Task: estimate the PET-MAD-S 1.6 (machine-learned potential) result for Mo₂WTaGe₄Si₄ (space group Imm2).
Answer: energy relative to the composition-weighted average of WMoGe₂Si₂ and TaMoGe₂Si₂ in their Amm2 forms 1.866 meV atom⁻¹